Computed values

Calculations on Be-substituted rocksalt MgO (1 Be_Mg per 16-f.u. cell) ((001) film clamped to the lattice of NbN, space group Cm, pseudocubic axes a ≤ b, single domain at 0 K and fixed strain) with r²SCAN+rVV10 with PBEsol's Born charges and ε∞ (remark: this method missed its lab check; r2SCAN+rVV10 misses the rise in permittivity seen in real (Be,Mg)O films) yield an average total (electronic + ionic) dielectric constant of 15.9, a zero-frequency dielectric constant for E ⊥ film plane of 7.26, a static dielectric constant along a of 20.2, a static relative permittivity along the b axis of 20.2 and a static dielectric constant along c of 7.26. Calculations on an O atom (neighbours In at 2.06 Å (which has 4 O), In at 2.16 Å (5 O), Zn at 2.16 Å (4 O), In at 2.34 Å (6 O); 2.42 Å from the defect) at an O vacancy (charge +2; the missing O was bonded to 2 In and 2 Zn; nearest metals Zn at 1.9 Å, Zn at 2.3 Å, In at 2.3 Å, In at 3.0 Å and Zn at 3.3 Å) in low-density a-InGaZnO4 (ρ = 4.75 g/cm³) with HSE06 ΔSCF on r²SCAN geometries (remark: not checked against measurements; a learned potential made the glass; the structure isn't a minimum in HSE06; includes a lasting rearrangement of the glass; without the cell's charged background, about 0.2 eV higher per unit of positive charge) yield an E_B(O 1s) − ⟨E_B(O 1s, defect-free film)⟩ of -0.02 eV. Calculations on the reaction O-H* + HfCp2Me2 → O-Hf(C5H5)Me2* + CpH (HfCp2Me2 = bis(cyclopentadienyl)dimethylhafnium) at a full inhibitor layer of bis(dimethylamino)dimethylsilane (bound by SiMe2(NMe2)2 + H* → SiC4H12N* + C2H7N; 1.7 per nm²) on amorphous HfO2 with 6.7 OH per nm² (1.19 nm² cell) with HSE06-D3(BJ)//r²SCAN+rVV10 (remark: not checked against measurements; from a constrained structure, not a true saddle; includes a rearrangement of the surface; one patch of a glass that a learned potential made; the true top may be higher) yield an apparent activation energy relative to the separated reactants of 1.85 eV, a surface reaction barrier starting from the adsorbed state of 2.59 eV and a shift of the transition-state energy by the inhibitor, inhibited less uninhibited surface, each at its best site of 1.99 eV. Calculations on SiMe3(NMe2) adsorbed on bare bixbyite In2O3(111) (molecularly adsorbed at 0.56 per nm²) with r²SCAN+rVV10 yield a net Bader charge of the adsorbate of 0.09 e and an E_vac(after adsorption) − E_vac(before adsorption) of -0.60 eV. Calculations on an isolated system of one neutral helium atom and one neutral indium atom (energetically lowest electronic state obtained) with scalar-relativistic r²SCAN yield a HOMO energy at 0.07 Å of -5.68 eV, a HOMO energy at 0.1 Å of -5.62 eV, a HOMO energy at 0.125 Å of -5.59 eV, a HOMO energy at 0.15 Å of -5.58 eV, a HOMO energy at 0.2 Å of -5.55 eV and a HOMO energy at 0.25 Å of -5.42 eV. Calculations on the transition state for diffusion of B into the Si-terminated C54-TiSi2(111) surface (axes a < b < c, 1.5 B atoms/nm², between its most stable site on the surface and that up to 2.15 Å deep) with rev-vdW-DF2 (remark: the clean surface is partly reconstructed) yield a lower frequency of the two B modes orthogonal to the reaction coordinate in a rigid host of 494 cm⁻¹ and a higher of the two B vibrational frequencies perpendicular to the path (host atoms fixed) of 708 cm⁻¹. Calculations on the clean Al(111) surface after uptake of 7.3 N atoms/nm² (0.83 nm² surface cell) with r²SCAN+rVV10 (remark: a rebuilt layer, which a real surface needn't reach) yield a mean Bader charge of added N bonded to 3 Al of -2.43 e and a mean bonded N-Al interatomic distance, added N attached to 3 Al of 1.799 Å. With DFT-r2SCAN, we obtain for an O atom (bonded to 3 In; 2.72 Å from the defect) at an O vacancy (charge 0; the missing O was bonded to 3 In and 1 Zn; nearest metals In at 1.7 Å, Zn at 1.8 Å, In at 2.2 Å, In at 3.0 Å and In at 3.3 Å) in amorphous In-Zn-O with In:Zn = 2:1 (remark: such values missed their lab check; a learned potential made the glass; it may ionize in a larger cell) an oxygen-17 quadrupolar coupling C_Q of 3.32 MHz and a quadrupolar asymmetry of 0.39. Calculations on a palladium-for-zirconium substitution (Pd_Zr) in polar orthorhombic zirconium(IV) oxide with DFT-HSE06 yield a ZPL of the conduction-band-to-defect transition (initial charge state -1) of 2.85 eV, a lattice reorganization energy λ (e⁻ capture, initial q = -1) of 1.18 eV, a mean phonon energy of the q → q − 1 electron-capture transition with q = -1 of 60 meV, a lower limit on the Huang–Rhys factor for electron capture by a center of charge -1 of 19.7, a classical barrier for nonradiative electron capture in the -1 charge state of 0.58 eV and a photoluminescence peak energy for radiative recombination of a conduction-band electron with the defect in charge state -1 of 1.66 eV. With ωB97M-V without VV10//ωB97X-D3(BJ), we obtain for gaseous Ru(CO) (name: carbonylruthenium) (remark: not checked against measurements) a mean static electronic polarizability volume α′ of 8.11 Å³. With r²SCAN+rVV10, we obtain for wurtzite GaN with Mg on 16.7% of the cation sites and Hf on 16.7% of the cation sites ((0001) film at +2% biaxial strain, one quasi-random Ga32Mg8Hf8N48 cell) a mean in-plane Born effective charge of Ga (plane normal to c) of 2.72 e, an average cc component of the Born effective charge tensor of Ga of 2.82 e, a mean in-plane Born effective charge of Mg (plane normal to c) of 1.88 e, an average cc component of the Born effective charge tensor of Mg of 2.07 e, a mean in-plane Born effective charge of Hf (plane normal to c) of 3.49 e and an average cc component of the Born effective charge tensor of Hf of 4.19 e. With scalar-relativistic r²SCAN, we obtain for an isolated pair of neutral Zr and Lu atoms (lowest electronic state found) an energy spacing of the two most stable electronic configurations identified at an interatomic distance of 0.9 Å of 0.74 eV, an energy spacing of the two most stable electronic configurations identified at an interatomic distance of 1 Å of 0.70 eV, an energy spacing of the two most stable electronic configurations identified at an interatomic distance of 1.1 Å of 0.34 eV, an energy spacing of the two most stable electronic configurations identified at an interatomic distance of 1.2 Å of 0.42 eV, an energy spacing of the two most stable electronic configurations identified at an interatomic distance of 1.3 Å of 0.57 eV and an energy spacing of the two most stable electronic configurations identified at an interatomic distance of 1.4 Å of 0.09 eV. With B2GP-PLYP-D3(BJ)//ωB97X-D3(BJ), we obtain for SiF(NH2)(g) dissociating to SiF(g) and NH2(g) (remark: not checked against measurements) a BDE at 0 K of 4.58 eV. With ωB97X-D3(BJ), we obtain for gaseous MoCl4(NH2)⁻ (triplet, anion of: amidotetrachloromolybdenum) a max. Hirshfeld spin on any one Cl atom of 0.10 and a spin population of the amido fragment from Hirshfeld analysis of 0.01. Calculations on a free-standing (001) film of 6 cation layers cut from polar orthorhombic (Pca21) HfO2 (polar axis c, 1×2 cell, with 2 × (OH⁻ added on the positive face and H⁺ added on the negative face), doped with 1 Be for Hf and 1 O vacancy per 52 Å² cell, dopants in the outermost cation layer at the polarization's negative face) with LDA on r²SCAN+rVV10 geometries (remark: not checked against measurements; includes a lasting rearrangement of the host) yield a solution energy (taking up wurtzite BeO and giving off monoclinic HfO2) of 0.149 eV per Be. Calculations on an O atom (bonded to 1 In and 2 Ga; 2.70 Å from the defect) at an O vacancy (charge +2; the missing O was bonded to 4 Ga; nearest metals Ga at 2.2 Å, Ga at 2.2 Å, Ga at 2.5 Å, Ga at 2.7 Å and Ga at 3.5 Å) in amorphous In-Ga-O with In:Ga = 1:5 with DFT-r2SCAN (remark: not checked against measurements; a learned potential made the glass; without the cell's charged background, about 0.2 eV higher per unit of positive charge; with the core hole its sign may differ) yield an initial-state O 1s binding energy relative to the average for oxygen in the defect-free film of -0.23 eV and an initial-state chemical shift of the O 1s XPS binding energy from the same atom's defect-free value of 0.48 eV. With r²SCAN+rVV10, we obtain for an interstitial silver atom (Ag_i) in 2H-tungsten(IV) selenide a Q_Bader(Ag), q = +1 of 0.45 e and a Q_Bader(Ag), q = 0 of 0.35 e. With r²SCAN+rVV10, we obtain for tetragonal (P42/nmc) Hf0.5Zr0.5O2 with Sn on 6.25% of the cation sites (clamped to the polar phase's (001) plane at -2% biaxial strain, in its own lowest orientation, one quasi-random Hf15Zr15Sn2O64 cell) (remark: not checked against measurements; the tetragonal cell is distorted, and is tetragonal only on average) an ε_∞ (mean) of 4.86. Calculations on the bond-breaking attack of two HF on the Si–Si bond of the Si model cluster SiH2(SiH3)-SiH3 in water (with 3 extra waters treated explicitly, 1 mol L⁻¹ preassembled etchant, direct pathway involving no adduct) with DLPNO-CCSD(T)/CBS//B3LYP-D4 plus ωB97M-V/SMD solvation (remark: this method missed its lab check) yield an effective activation Gibbs energy at 25 °C (maximum rise above the lowest preceding minimum, reactants included) of 136.9 kJ mol⁻¹ and a log10(k_Eyring/s⁻¹) per bond at 25 °C with 1 mol/L pre-associated etchant of -11.2. Calculations on OH adlayer on the Si-terminated CoSi2 (111) facet (surface cell area 1.12 nm²) with r²SCAN+rVV10//rev-vdW-DF2 (remark: not checked against measurements; the surface itself rearranges; may be far too high, as forms that rebuild the surface were set aside) yield a ΔE_f per adsorbate at 17.9 nm^-2 vs. H2O(g) and H2(g), mean of -0.83 eV. Calculations on the reaction Sn* + 4 F* + Hacac(g) → Sn vacancy + SnF3(acac)(g) + HF(g) at a top Sn atom (originally bonded to 5 O and 1 F) on fluorine-terminated rutile SnO2(110) at 9.3 F nm⁻² (1.29 nm² surface cell) with rev-vdW-DF2//r²SCAN+rVV10 (remark: r2SCAN+rVV10 missed its lab check on which materials etch; sensitive to the slab's thickness) yield a ΔE_overall per atom removed of 4.32 eV. With r²SCAN on HSE06 geometries, we obtain for an interstitial iron atom (Fe_i) in quartz (silicon(IV) oxide) (P3_221) (charge +2, spin 2, about C1 symmetry, nucleus: Si with 4 O at 1.60 to 1.68 Å, 3.6 Å from the atom with the most spin) a net spin within the atom's Voronoi cell of 0.003 electrons. With DFT-r2SCAN, we obtain for defect complex of an oxygen vacancy and an added hydrogen atom near the a-Al2O3/a-InGaZnO4 heterointerface (a-Al2O3 side of interface 1, d = 0.6 Å) (remark: one site in one model; a lower structure may be missing; the passivant doesn't stay bonded at the defect; its depth differs with its charge; not checked against measurements) a passivation reaction energy at the midgap Fermi level of amorphous InGaZnO4, chemical potential set by H2 molecules (negative if exothermic) of -1.39 eV. With r²SCAN-D4//ωB97X-D3(BJ), we obtain for the gas-phase reaction Hf(CH3O)3Cp + Si(OH)(CH3)(OSiH3)2 → Hf(OSi(CH3)(OSiH3)2)(CH3O)3 + CpH (second reactant: a molecular model of a silanol beside a methyl; surface modeled: a low-k organosilicate) (remark: not checked against measurements; another of the model's groups binds in the highest saddle, which may lie too low) an enthalpy of activation at 298 K (singlet pathway, from separated reactants) of 4.3 kJ mol⁻¹.